Computed values

With LDA, we obtain for an isolated sheet of GeBi2Se2Te2 a calculated band gap of 0.44 eV.
With PET-OMat-S (machine-learned potential), we obtain for Al2PAs (Pmn21) a formation enthalpy of -0.55 eV atom⁻¹.